cubic Cs3SO4F [P-43m, cubic] was studied in SevenNet-l3i5 (machine-learned potential), where its formation energy equals -2.04 eV per atom. monoclinic Na4Cu2I5Cl [C2/m, monoclinic] was studied in HSE06, where its formation energy equals -1.09 eV per atom. Rb2NbO3F [I4mm] was studied in BLYP (remark: doubtful: it includes the strain energy of another functional's geometry), where its formation energy equals -2.63 eV per atom. orthorhombic TiBi2Sb [Cmc2_1, orthorhombic] was studied in BEEF-vdW (remark: doubtful: it includes the strain energy of another functional's geometry), where its formation energy equals -0.03 eV per atom. monoclinic KNaNb2O6 [Cm, monoclinic] was studied in LDA (remark: doubtful), where its formation energy equals -2.95 eV per atom. Within PBEsol, orthorhombic ordered Sn0.25Ge0.375Si0.375 [Amm2, orthorhombic] is found to have a formation energy of 0.10 eV per atom. Within PET-OMat-S (machine-learned potential), Cr5NiTe8 [P2/m] is found to have a formation energy of -0.19 eV per atom. Within PBEsol, monoclinic Al2SnGeO7 [Cm, monoclinic] is found to have a formation energy of -2.28 eV per atom. Within PBEsol, tetragonal Hf2Fe2Ir2InGa [P-4m2, tetragonal] is found to have a formation energy of -0.52 eV per atom. K2FeSe2 [Ibam] was studied in r2SCAN+rVV10 (remark: doubtful: it includes the strain energy of another functional's geometry), where its formation energy equals -1.04 eV per atom. Within r2SCAN, HfTi3Sn2 [P3m1] is found to have a formation energy of -0.34 eV per atom. Within vdW-DF, tetragonal Ca4Cu8PbGeAs6 [I-42m, tetragonal] (remark: doubtful: it includes the strain energy of another functional's geometry) is found to have a formation energy of -0.37 eV per atom. Within LDA, monoclinic AlMo [C2/m, monoclinic] (remark: doubtful: it includes the strain energy of another functional's geometry) is found to have a formation energy of -0.13 eV per atom. rhombohedral PbHg2ZnS4 [R3m, rhombohedral] was studied in PET-OMAD-S (machine-learned potential), where its formation energy equals -0.34 eV per atom. tetragonal RhCo3Ni2Pt6 [I4/mmm, tetragonal] was studied in HSE06 (remark: doubtful), where its formation energy equals -0.40 eV per atom. HfV3O8 [C2/m] was studied in PBEsol, where its formation energy equals -2.70 eV per atom. monoclinic AgAuSnO2 [C2/c, monoclinic] was studied in SevenNet-0 (machine-learned potential), where its formation energy equals -0.61 eV per atom. Within r2SCAN+rVV10, Sb2Se2Te [R3m] is found to have a formation energy of -0.23 eV per atom. monoclinic ordered ScTe0.5Se0.5 [Cm, monoclinic] was studied in SevenNet-l3i5 (machine-learned potential), where its formation energy equals -1.33 eV per atom. Within PET-OMat-S (machine-learned potential), hexagonal CeNiGe [P6_3/mmc, hexagonal] is found to have a formation energy of -0.73 eV per atom. Within HSE06, triclinic Be2AlGaSi2P6 [P1, triclinic] is found to have a formation energy of -0.47 eV per atom. ScTa2Sn4 [I4/mmm] was studied in MS-PBEl (remark: doubtful: it includes the strain energy of another functional's geometry), where its formation energy equals 0.01 eV per atom. Within optPBE-vdW, tetragonal RuRh2In3 [P4/mmm, tetragonal] is found to have a formation energy of -0.22 eV per atom. Au5PS4Cl2 [Cm] was studied in MACE-MPA-0 (machine-learned potential), where its formation energy equals -0.10 eV per atom.